| Formula | System | Functional | Remark | Result | measured |
|---|---|---|---|---|---|
| crystalline Ru3Ni on amorphous HfO2 with 2 O/nm² between them | - | r2SCAN with HSE06 band edges | a learned potential made the glass; doubtful | p-type SBH 3.138 eV | - |
| Al_Si substitutional defect at the Ti3SiC2(0001)//4H-SiC(0001) interface | 3.05×10¹⁴ atoms/cm² | HSE06 hybrid DFT | the cell has a built-in field; a lone dopant may differ; an idealized interface; the same calculation in r2SCAN failed its lab check on Si and Ge | electron Schottky barrier height 2.37 eV; SBH for holes 0.76 eV | - |
| ζ-Fe2N-type W2C (010)/orthorhombic BeSiN2 (010) Schottky contact | - | r2SCAN+rVV10 with HSE06 band edges | this method failed a lab check: a barrier's change between two metals on one substrate | n-type SBH 2.97 eV; p-type SBH 3.53 eV | - |
| Er–4H-SiC (0001) interface | - | r2SCAN meta-GGA | - | γ_int 0.47 J/m2 | - |
| rhombohedral NdAlO3 (0001) on tetragonal MgF2 (101) | - | r2SCAN+rVV10 with HSE06 band edges | 4f levels left out | band offset VBM(NdAlO3) − VBM(MgF2) 2.65 eV; band offset CBM(NdAlO3) − CBM(MgF2) -1.31 eV | - |
| body-centered cubic Ra (110)/zinc-blende AgI (110) junction | - | r2SCAN+rVV10 | this method failed a lab check: work of separation | interface separation energy 1.17 J/m2 | - |
| monolayer PdSe2 on Pd(100) | - | r2SCAN+rVV10 with HSE06 band edges | this method failed a lab check: a barrier's change between two contacts, against spectra | n-type SBH 0.964 eV; p-type SBH 1.281 eV | - |
| body-centered cubic K (110)/monoclinic B4C (010) junction | - | r2SCAN+rVV10 | this method failed a lab check: work of separation | interface separation energy 0.95 J/m2 | - |
| F-43m InP(110) on F-43m CdS(110) | - | r2SCAN+rVV10 | this method missed its lab check | band offset CBM(InP) − CBM(CdS) 0.30 eV | the interface of CdS with InP: conduction band offset = 0.56 eV (InP's edge is the higher) |
| AlxGa1−xP (x = 0.8125)/In0.1875Al0.6875Ga0.125P interface, pseudomorphic on GaP(001) | - | HSE06+SOC | - | band offset CBM(In0.1875Al0.6875Ga0.125P) − CBM(Al0.8125Ga0.1875P) 0.030 eV; band offset VBM(Al0.8125Ga0.1875P) − VBM(In0.1875Al0.6875Ga0.125P) -0.159 eV; computed Eg(Al0.8125Ga0.1875P) 2.208 eV; computed Eg(In0.1875Al0.6875Ga0.125P) 2.079 eV | - |
| TiN (001) deposited on KTaO3 (110) | - | r2SCAN+rVV10 | this method failed a lab check: a work of adhesion's change between two substrates | work of interfacial separation per unit area 0.93 J/m2; work of adhesion (capped at twice the metal surface energy) 0.93 J/m2; contact angle 119 degrees | - |
| cubic YbHg (110)/cubic InSb (110) junction | - | r2SCAN+rVV10 | - | minimum atom–atom distance between film and substrate 2.90 angstrom; interface dipole potential step ΔV -1.07 eV | - |
| orthorhombic SrCO3 (101)/rhombohedral LaAlO3 (01-12) junction | - | r2SCAN+rVV10 | - | minimum atom–atom distance between film and substrate 2.27 angstrom | - |
| a-Mg0.6Sc0.4O1.2/single-layer MoTe2 gate stack | - | r2SCAN meta-GGA | a learned potential made the glass; this method failed its lab check | mass density of the insulator 3.260 g/cc; optical dielectric constant of the insulator 3.437 | - |
| tetragonal ZnSnP2 (100) on tetragonal Ga2AsP (001) [zincblende (100)], lattice match 4 | - | r2SCAN+rVV10 with HSE06 band edges | not checked against measurements | band offset VBM(ZnSnP2) − VBM(Ga2AsP) -0.19 eV; band offset CBM(ZnSnP2) − CBM(Ga2AsP) -0.23 eV | - |
| Cd–ZnSe (001) interface | - | r2SCAN meta-GGA | - | γ_int 0.10 J/m2 | - |
| orthorhombic ScAlN2 (010) [wurtzite (10-10)]/cubic TiNiSn (110) junction | - | r2SCAN+rVV10 | - | interface separation energy 2.17 J/m2; minimum atom–atom distance between film and substrate 1.94 angstrom; interface dipole potential step ΔV -2.26 eV | - |
| CuPd(110) on La2SiO5(100) (X1 oxyorthosilicate structure) | - | r2SCAN+rVV10 with HSE06 band edges | - | n-type SBH 3.22 eV | - |
| hexagonal LiO (10-10)/orthorhombic Rb2S3 (110) junction | - | r2SCAN+rVV10 | - | interface separation energy 0.44 J/m2; minimum atom–atom distance between film and substrate 2.65 angstrom; interface dipole potential step ΔV -0.10 eV | - |
| P4/mcc NbTe4(110) on I-42d CuAlTe2(103) | - | r2SCAN+rVV10 with HSE06 band edges | this method failed a lab check: a barrier's change between two metals on one substrate | n-type SBH 1.61 eV; p-type SBH 0.50 eV | - |
| cubic Th3P4 (100) on cubic CaTe (100) | - | r2SCAN+rVV10 with HSE06 band edges | - | band offset VBM(Th3P4) − VBM(CaTe) 0.42 eV; band offset CBM(Th3P4) − CBM(CaTe) -1.06 eV | - |
| TaN (11-20) (P-6m2)/monoclinic ScAl3N4 (010) [wurtzite (11-20)] junction | - | r2SCAN+rVV10 | this method failed a lab check: work of separation | interface separation energy 2.58 J/m2 | - |
| NiSc deposited on a-Al2O3 | - | r2SCAN with HSE06 band edges | a learned potential made the glass; doubtful | p-type SBH 4.854 eV | - |
| Sn(100) on YSi(111) (CrB structure) | - | r2SCAN+rVV10 | - | interfacial separation 2.43 angstrom | - |
| cubic ZnSe (110) on tetragonal AgInS2 (110) | - | r2SCAN+rVV10 | not checked against measurements | band offset VBM(ZnSe) − VBM(AgInS2) -0.04 eV; band offset CBM(ZnSe) − CBM(AgInS2) 0.94 eV | - |
| Er3Si5–Ge (110) interface | - | r2SCAN with HSE06 band edges | 4f levels left out | n-type SBH 0.59 eV; p-type SBH 0.06 eV | - |
| tetragonal SnO (001)/orthorhombic GeSe (001) junction | - | r2SCAN+rVV10 | - | interface separation energy 0.36 J/m2; minimum atom–atom distance between film and substrate 3.16 angstrom; interface dipole potential step ΔV -0.19 eV | - |
| ZnPS3/ZrSSe bilayer | - | HSE06 with r2SCAN's spin-orbit shift | - | computed Eg(ZrSSe) 1.376 eV; computed Eg(ZnPS3) 3.430 eV | - |
| Cmcm TlI(001) on Cmce P(010) | - | r2SCAN+rVV10 with HSE06 band edges | - | band offset VBM(TlI) − VBM(P) -0.95 eV | - |
| P63/mmc Zr2N2S(0001) on F-43m LiZnN(110) | - | r2SCAN+rVV10 | - | interface separation energy 1.47 J/m2; minimum atom–atom distance between film and substrate 1.94 angstrom; interface dipole potential step ΔV 1.94 eV | - |
| a-Si0.9Al0.1O1.67N0.19/InP gate stack | - | r2SCAN with hybrid band edges | a learned potential made the glass; this method failed its lab check | band offset CBM(Si0.9Al0.1O1.67N0.19) − CBM(InP) 4.374 eV; band offset VBM(InP) − VBM(Si0.9Al0.1O1.67N0.19) 2.39 eV | - |
| crystalline Al3Cr deposited on a-HfO2 | - | r2SCAN meta-GGA | a learned potential made the glass | work function of the separated electrode 4.206 eV; work per unit area to separate the interface without relaxation 2.292 J/m2 | - |